Calculated properties

Q: What does HSE give for C on O's site next to interstitial H in beta-Ga2O3 (C2/m)?
A: The binding energy of the complex (isolated defects minus complex) for Fermi level in the middle of the gap is -0.26 eV, the binding energy of the complex (isolated defects minus complex) for Fermi level at the conduction band minimum is 2.52 eV and the binding energy of the complex (isolated defects minus complex) for neutral pair from neutral constituents is 1.50 eV.

Q: What does HSE give for the vacancy-Ti pair ($\mathrm{V_{Hf}}$–$\mathrm{Ti_{Hf}}$) in monoclinic HfO$_2$ (P2$_1$/c, #14) (remark: some electrons of Ti_Hf–v_Hf(-5) may be the host's own; Ti_Hf–v_Hf(-5) may not be converged; Ti_Hf–v_Hf can rearrange into a lower defect; v_Hf(-4) may not be converged)?
A: The binding energy of the complex (isolated defects minus complex) for $\mathrm{Ti_{Hf}}$[-1] + $\mathrm{V_{Hf}}$[-4] ⇌ ($\mathrm{Ti_{Hf}}$-$\mathrm{V_{Hf}}$)[-5] is -0.58 eV.

Q: What does HSE give for the Ga-C pair ($\mathrm{Ga_{Al}}$–$\mathrm{C_{Al}}$) in alpha-Al$_2$O$_3$ (remark: C_Al–Ga_Al(-5) can rearrange into a lower defect; C_Al–Ga_Al(-5) has rearranged away from the named sites; the host may rearrange around C_Al–Ga_Al(-5); some electrons of C_Al–Ga_Al(-5) may be the host's own; C_Al–Ga_Al(-5) may not be converged; the host may rearrange around C_Al(-3); some electrons of Ga_Al(-2) may be the host's own)?
A: The binding energy of the complex (isolated defects minus complex) for $\mathrm{C_{Al}}$[-3] + $\mathrm{Ga_{Al}}$[-2] ⇌ ($\mathrm{C_{Al}}$-$\mathrm{Ga_{Al}}$)[-5] is 1.59 eV.

Q: What does HSE give for the Si-Cl pair ($\mathrm{Si_{Zr}}$–$\mathrm{Cl_{O}}$) in monoclinic ZrO$_2$ (remark: Cl_O–Si_Zr(+5) can rearrange into a lower defect; Cl_O–Si_Zr(+5) may not be converged; the host may rearrange around Cl_O–Si_Zr(+5); the host may rearrange around Cl_O(+3))?
A: The binding energy of the complex (isolated defects minus complex) for $\mathrm{Cl_{O}}$[+3] + $\mathrm{Si_{Zr}}$[+1] + h⁺ ⇌ ($\mathrm{Cl_{O}}$-$\mathrm{Si_{Zr}}$)[+5] is 0.97 eV.

Q: What does PBE0 give for the O-H pair ($\mathrm{O_{i}}$–$\mathrm{H_{i}}$) in alpha-quartz SiO$_2$?
A: The binding energy of the complex (isolated defects minus complex) for $\mathrm{H_{i}}$[+1] + $\mathrm{O_{i}}$[0] ⇌ ($\mathrm{H_{i}}$-$\mathrm{O_{i}}$)[+1] is 0.42 eV, the binding energy of the complex (isolated defects minus complex) for $\mathrm{H_{i}}$[+1] + $\mathrm{O_{i}}$[-1] ⇌ ($\mathrm{H_{i}}$-$\mathrm{O_{i}}$)[0] is 2.27 eV and the binding energy of the complex (isolated defects minus complex) for $\mathrm{H_{i}}$[+1] + $\mathrm{O_{i}}$[-2] ⇌ ($\mathrm{H_{i}}$-$\mathrm{O_{i}}$)[-1] is 4.06 eV.

Task: estimate the PBE0 result for C on N's site next to Ca on Al's site in wurtzite AlN (P63mc).
Answer: binding energy of the complex (isolated defects minus complex) for $\mathrm{C_{N}}$[0] + $\mathrm{Ca_{Al}}$[0] ⇌ ($\mathrm{C_{N}}$-$\mathrm{Ca_{Al}}$)[0] 1.05 eV, binding energy of the complex (isolated defects minus complex) for $\mathrm{C_{N}}$[0] + $\mathrm{Ca_{Al}}$[-1] ⇌ ($\mathrm{C_{N}}$-$\mathrm{Ca_{Al}}$)[-1] 0.72 eV and binding energy of the complex (isolated defects minus complex) for $\mathrm{C_{N}}$[-1] + $\mathrm{Ca_{Al}}$[-1] ⇌ ($\mathrm{C_{N}}$-$\mathrm{Ca_{Al}}$)[-2] -0.89 eV

Q: What does r²SCAN give for the vacancy-F pair ($\mathrm{V_{O}}$–$\mathrm{F_{O}}$) in ordered Hf$_{0.5}$Zr$_{0.5}$O$_2$ (Pc, #7) (alloy in an ordered configuration)?
A: The binding energy of the complex (isolated defects minus complex) for $\mathrm{F_{O}}$[+1] + $\mathrm{V_{O}}$[+2] ⇌ ($\mathrm{F_{O}}$-$\mathrm{V_{O}}$)[+3] is -0.25 eV, the binding energy of the complex (isolated defects minus complex) for $\mathrm{F_{O}}$[+1] + $\mathrm{V_{O}}$[+1] ⇌ ($\mathrm{F_{O}}$-$\mathrm{V_{O}}$)[+2] is -0.13 eV, the binding energy of the complex (isolated defects minus complex) for $\mathrm{F_{O}}$[+1] + $\mathrm{V_{O}}$[0] ⇌ ($\mathrm{F_{O}}$-$\mathrm{V_{O}}$)[+1] is 0.04 eV, the binding energy of the complex (isolated defects minus complex) for $\mathrm{F_{O}}$[+1] + $\mathrm{V_{O}}$[-1] ⇌ ($\mathrm{F_{O}}$-$\mathrm{V_{O}}$)[0] is 0.22 eV and the binding energy of the complex (isolated defects minus complex) for $\mathrm{F_{O}}$[-1] + $\mathrm{V_{O}}$[-2] ⇌ ($\mathrm{F_{O}}$-$\mathrm{V_{O}}$)[-3] is 0.78 eV.

Task: estimate the r²SCAN result for the H-O pair ($\mathrm{H_{i}}$–$\mathrm{O_{N}}$) in wurtzite GaN (P6$_3$mc, #186).
Answer: binding energy of the complex (isolated defects minus complex) for $\mathrm{O_{N}}$[+1] + $\mathrm{H_{i}}$[+1] ⇌ ($\mathrm{O_{N}}$-$\mathrm{H_{i}}$)[+2] -0.52 eV and binding energy of the complex (isolated defects minus complex) for $\mathrm{O_{N}}$[+1] + $\mathrm{H_{i}}$[-1] ⇌ ($\mathrm{O_{N}}$-$\mathrm{H_{i}}$)[0] 0.96 eV

Task: estimate the HSE result for the vacancy-O pair ($\mathrm{V_{As}}$–$\mathrm{O_{As}}$) in zinc-blende GaAs (F-43m, #216) (remark: O_As–v_As(-2) can rearrange into a lower defect; the host may rearrange around O_As–v_As(-2); O_As–v_As can rearrange into a lower defect; the host may rearrange around O_As(-1); v_As can rearrange into a lower defect).
Answer: binding energy of the complex (isolated defects minus complex) for $\mathrm{O_{As}}$[-1] + $\mathrm{V_{As}}$[-1] ⇌ ($\mathrm{O_{As}}$-$\mathrm{V_{As}}$)[-2] 0.70 eV